DFT results

Task: estimate the DFT (PBEsol) result for AlC4Ti2 (Fd-3m) (at 9 GPa).
Answer: a-axis length 8.549 angstrom, mass density 3.631 g/cm^3, average nearest-neighbor distance 1.998 angstrom and average C-site bond length (first coordination sphere) 1.969 angstrom

Q: What does mBJ give for ScInAl2N4 (P2/m) (remark: doubtful)?
A: The electron band mass is 0.72 m_e.

Q: What does EAM (force field) give for Ag3Co (Pmm2) (+1.5% [100] uniaxial strain)?
A: The strain energy is 1.312 meV atom⁻¹ and the uniaxial stress σ (positive in tension) is 1.724 GPa.

Q: What does DFT (PBEsol) give for O6PbSnTiZr (Imm2) (+2.4% equibiaxial strain in (001))?
A: The direction-averaged hole mass mh (harmonic mean) is 0.598 m_e, the strain energy is 9.066 meV atom⁻¹ and the direction-averaged in-plane stress σip (positive for tension) is 4.841 GPa.